At the HSE12s level, Rb4H4TeSSe2 (Cm) shows an incompressibility of 10 GPa.

At the PBEsol level, NaCaLaH6 (P3) shows an incompressibility of 42 GPa.

At the r2SCAN level, ordered Sn0.25Ge0.5Si0.25O2 (Immm) shows an incompressibility of 241 GPa.

At the MACE-MPA-0 (machine-learned potential) level, Cd3HgZn2Se6 (P1) shows an incompressibility of 44 GPa.

According to PBEsol, V4In2CO (P-3m1) has an incompressibility of 151 GPa.

According to PBEsol, Cs3InP2 (Ibam) has an incompressibility of 16 GPa.

According to PET-OMat-S (machine-learned potential), CaAuZn2Ge (I4mm) has an incompressibility of 67 GPa.

At the PBEsol level, RbKCl2F2 (Cmcm) shows an incompressibility of 22 GPa.